YHg3 (P63/mmc); r²SCAN; elastic constant C11 84.3 GPa; elastic constant C12 69.5 GPa; elastic constant C13 52.1 GPa; elastic constant C33 116 GPa; elastic constant C44 20.1 GPa
orthorhombic ZnSrNa₂Sb₂ (Pmc2₁); r²SCAN+rVV10; electron effective mass along a 0.096 m_e; electron effective mass along [001] 0.11 m_e; effective electron mass in the b direction 0.17 m_e
tetragonal Re₂K₃OBr₁₀ (I422); r²SCAN+rVV10; separation of the two highest valence bands in the VBM spin channel 0.39 eV
triclinic MgMn₆P₆O₂₄ (P1); r²SCAN+U; calculated E_gap 0.99 eV
tetragonal InNi₆Ti (P4/mmm); r²SCAN; closest Ni–Ni contact distance 2.51 angstrom; d_NN(Ti–Ni) 2.51 angstrom; d_NN(Ni–In) 2.57 angstrom
monoclinic NpU₂Cs₃Se₆ (C2/m); r²SCAN+rVV10; occupation n_5p per Cs atom 6.0; E_F-referenced center of mass of the occupied Cs 5p partial DOS -10.18 eV; occupation n_6d per U atom 2.0; occupation n_5f per U atom 3.2; E_F-referenced center of mass of the occupied U 5f partial DOS -0.33 eV; occupation n_6d per Np atom 1.9
ScZrAl (P4/nmm); r²SCAN; elastic constant C11 144 GPa; elastic constant C12 33.6 GPa; elastic constant C13 73.0 GPa; elastic constant C33 123 GPa; elastic constant C44 71.9 GPa; elastic constant C66 43.8 GPa
tetragonal RuPrSi (P4/nmm); r²SCAN; heat of formation -0.82 eV/atom
tetragonal RhMg₂Sc₂ (I4/mmm); r²SCAN; magnitude of the Mg quadrupole coupling constant 0.839 MHz; maximum magnesium nuclear quadrupole resonance (NQR) frequency 0.252 MHz; EFG V_zz (Rh) 0.53 ×10²¹ V/m²; electric field gradient asymmetry η at the rhodium nucleus 0.00
monoclinic N₂H₈Ge₇O₁₅ (C2/c); HSE06; calculated E_gap 4.89 eV
YCu3Ga2 (P63/mmc); r²SCAN; unscreened free-electron (Drude) plasma energy 5.42 eV; minimum unscreened plasma energy over polarizations 4.19 eV; position of the lowest plasmon resonance 14.09 eV; Q_LSP (−ε′/ε″) at 633 nm 0.57; opaque-surface solar absorptance α_sol 34 %; visible light transmittance of a 10 nm film 35 %
SrBi2S4 (Cmcm); r²SCAN+rVV10; elastic constant C11 117 GPa; elastic constant C12 45.5 GPa; elastic constant C13 36.3 GPa; elastic constant C22 90.9 GPa; elastic constant C23 51.5 GPa; elastic constant C33 94.3 GPa